DFT results

Compound	Symmetry	Theory	Result
KCrSnO4	Pm	r²SCAN	density 4.40 g/cm3; formation energy with respect to competing phases 11 meV per atom; E_coh 4.76 eV atom⁻¹
Cs2Sn2S5	I-42m	r2SCAN+rVV10	E_f -0.89 eV atom⁻¹
SrRh4Si4	P42/nmc	r²SCAN	average volume per atom 15.9 Å³/atom
BaFe2S3	Amm2	HSE	calculated smallest direct band-gap energy Eg,dir 2.11 eV